When C on O's site in LaOS (Cmce) is calculated with r2SCAN with HSE06 band edges (remark: further charges may be stable), the emission width at 300 K (hole capture at charge -2) is 0.44 eV.
We ran r²SCAN on the Ca2ZnSbN(100) surface (P4/mmm, #123) (top layer half a layer of CaSb, then CaZnN) and found that its outer atoms move out from slab middle (Ca) is -0.08 Å and its outer atoms move out from slab middle (Sb) is 0.06 Å.
We ran r²SCAN on the (001) surface of La3Co2Ga3 (C2/m) (ending in half a plane of Ga over La) and found that its tensile surface stress averaged over directions is 1.1 N/m.
When a V_Sm center in NaSmSe2 (R-3m, #166) is calculated with r2SCAN+rVV10 with HSE06 band edges (remark: further charges may be stable), the unpaired electrons outside 4f shells (charge +3) is 0.00, the unpaired electrons outside 4f shells (charge +1) is 0.00, the unpaired electrons outside 4f shells (charge -2) is 1 and the unpaired electrons outside 4f shells (charge -3) is 0.00.
When an O_Bi center in anti-K2NiF4-type Ca4Bi2O is calculated with r2SCAN+rVV10 with HSE06 band edges, the unpaired electrons (charge +1) is 0.00, the unpaired electrons (charge 0) is 1 and the unpaired electrons (charge -1) is 0.00.
When Ho on La's site in La2Ti2O7 (P21) (site 2a at 0.28 0.1 0.61, in the growth that favours it most) is calculated with r2SCAN with HSE06 band edges (remark: further charges may be stable), the formation energy with Fermi level in mid gap is 0.30 eV.
When the (20-1) face of SrNb2O6 (strontium metaniobate) (C2/m, #12) (top layer O, then Nb, from the bulk band edges) is calculated with HSE, the ionization energy is 10.43 eV.
When a V_O center in ordered K1.5Na0.5ThO3 (C2/c, #15) (8f position, fractional coordinates 0.15, 0.27, 0.65, synthesis conditions most favouring the defect) is calculated with r2SCAN with HSE06 band edges (remark: further charges may be stable), the formation energy with Fermi level in mid gap is 1.02 eV.
When the (110) face of Ca2V2O7(O2) (C2/c, #15) (top layer 2 O, then CaO2, from the bulk band edges) is calculated with HSE, the ionization energy is 7.74 eV.
When N on O's site in BaNb2O4 (Pbcm) (site 8e at 0.01 0.15 0.5) is calculated with r2SCAN with HSE06 band edges, the transition level above valence band (0/-1) is 0.04 eV and the transition level below conduction band (0/-1) is 1.42 eV.
When a Cr_Ge center in phenacite-type trigermanium tetranitride is calculated with r2SCAN with HSE06 band edges, the zero phonon line (electron capture at charge +1) is 2.45 eV, the relaxation energy (electron capture at charge +1) is 0.55 eV, the mean phonon energy (electron capture at charge +1) is 96 meV, the lower bound on the Huang Rhys factor (electron capture at charge +1) is 5.7, the classical barrier to nonradiative capture (electron capture at charge +1) is 1.64 eV and the emission peak if radiative (electron capture at charge +1) is 1.90 eV.
When the YIrGa(001) surface (Pnma, #62) (top layer Y, then Ir) is calculated with r²SCAN, the tensile surface stress averaged over directions is 1.2 N/m.
We ran r²SCAN on the Zr6FeZn2(10-10) surface (P-62m, #189) (top layer Zr, then Zn) and found that its outer atoms move out from slab middle (Zr) is -0.17 Å.
We ran r2SCAN+rVV10 on the Ba4InO(010) surface (Cmcm, #63) (top layer half a layer of Ba, then Ba) and found that its outer atoms move out from slab middle (Ba) is -0.43 Å.
When Si on Al's site in Ga4AlSb5 (R3m) is calculated with HSE, the transition level above valence band (+1/0) is 0.96 eV and the transition level below conduction band (+1/0) is 0.00 eV.
When an Al_C center in ScAl3C3 (P63/mmc, #194) (Wyckoff position 4f (1/3, 2/3, 0.09)) is calculated with r2SCAN with HSE06 band edges (remark: further charges may be stable), the transition level above valence band (+3/+2) is 0.33 eV, the transition level below conduction band (+3/+2) is 0.42 eV, the transition level above valence band (+2/+1) is 0.36 eV, the transition level below conduction band (+2/+1) is 0.39 eV, the transition level above valence band (+1/0) is 0.41 eV and the transition level below conduction band (+1/0) is 0.33 eV.